With r2SCAN+rVV10, we obtain for I-42m Cu2CdGeTe4(110) on F-43m SiC(110), fit 2 a work of separation of 0.867 J/m², a shortest distance across of 1.94 Å and an interface dipole of -0.395 eV. With r2SCAN+rVV10, we obtain for a Na2S5(110)/cubic La2O3(110) junction a work of separation of 0.445 J/m², a shortest distance across of 2.28 Å and an interface dipole of 0.367 eV. With r2SCAN+rVV10, we obtain for a MnO2(100)/tetragonal GeO2(100) junction a work of separation of 3.22 J/m², a shortest distance across of 1.90 Å and an interface dipole of -0.606 eV. Calculations on a Mg2Ge(110)/CdZnTe2(100) [zincblende (110)] junction with r2SCAN+rVV10 yield a work of separation of 1.24 J/m², a shortest distance across of 2.63 Å and an interface dipole of -0.321 eV. With r2SCAN+rVV10, we obtain for a WSe2(0001)/CaGa4O7(20-1) junction a work of separation of 0.0523 J/m², a shortest distance across of 2.65 Å and an interface dipole of -1.29 eV. With r2SCAN+rVV10, we obtain for an Al(110)/CuGaS2(101) junction (remark: this method failed a lab check: work of separation) a work of separation of 1.29 J/m². Calculations on a Cu2SnTe3(010)/HoHg(100) junction, fit 3 with r2SCAN+rVV10 yield a work of separation of 2.53 J/m², a shortest distance across of 2.80 Å and a contact potential of 1.20 eV. With r2SCAN+rVV10, we obtain for P63/mmc Re(10-11) on C2/c Bi2Se3O10(110) (remark: this method failed a lab check: work of separation) a work of separation of 2.95 J/m².